Simulation summary

PaB2C (space group R-3m) was studied in r2SCAN, where its magnetic moment equals 0.00 μB per atom.

Within r2SCAN, Zn2TeS (space group Cm) is found to have a shear elastic modulus of 30 GPa and an E-modulus of 77 GPa.

CsSc4As2Te3 (space group P-6m2) was studied in r²SCAN+rVV10, where its area-weighted mean surface energy from the Wulff construction equals 0.65 J/m2, its fraction of the Wulff shape covered by the predominant {hkl} family equals 39 %, its degree of flatness of the equilibrium particle shape equals 1.34, its equilibrium crystal shape (ECS) elongation equals 1 and its 5 nm particle formation energy equals -1.358 eV per atom.

Within HSE06 with spin-orbit coupling where it matters, averaged at 300 K, over all directions, CuAlTeS (space group Cc) (carriers: holes) is found to have a direction-averaged hole mass from HSE06 of 0.62 m₀.

Within the study of doping limits (r²SCAN, against HSE06's band edges), Cd3WN4 (space group I-42m) is found to have a VBM-referenced Fermi energy at the hole-doping limit of 1.00 eV, an n-type Fermi-level pinning position below the conduction band edge of -0.61 eV and a larger of the n-type and p-type doping limits of 1.00 eV.

Within PBEsol, the (131) surface of Y2AcS4 (space group Cmcm) is found to have a surface energy of 0.75 J/m2.

The (001) surface of Cs3Li2SiAs3 (space group C2/m) was studied in r²SCAN+rVV10, where its semilocal IP equals 1.48 eV and its semilocal EA equals -0.04 eV.

Within r2SCAN, interstitial H in MnZn2P2 (space group P-3m1) (remark: may include the filling of a band) is found to have a binding energy of a single interstitial H atom of -1.16 eV.

Ca2Th2AsSe3 (space group I4/mmm) was studied in r²SCAN+rVV10, where its density equals 6.82 g/cc, its decomposition energy (negative if stable) equals 103 meV/atom, its E_coh per atom equals 5.45 eV per atom and its density of states at the Fermi level equals 0.46 per eV per atom.

Within r²SCAN+rVV10, RbIn3Mo12Te5S7 (space group Pm) is found to have a magnetic moment of 0.00 μB per atom.

Zn9In(CN2)10 (space group P1) was studied in r2SCAN, where its K0 equals 72 GPa.

Cu2Mg10Zn13Te24 (space group Pm) was studied in r2SCAN, where its K0 equals 45 GPa.

Within r2SCAN, TlSrVO5 (space group C2/c) is found to have a ΔHf of -2.32 eV per atom.

In4B9N13 (space group P-6m2) (elements: metals) was studied in r2SCAN, where its lowest antisite pair formation energy equals 4.62 eV.

Within r2SCAN, Nd3Cu3Sb4 (space group I-43d) (remark: 4f moments left out) is found to have a magnetic moment of 0.00 μB per atom.

MgNi2O3 (space group R3m) was studied in r²SCAN+U, where its maximum on-site magnetic moment equals 1.67 μB, its net magnetization equals 0.00 T and its energetic preference for ferromagnetism over the lowest-lying alternative ordering equals -69 meV per magnetic atom.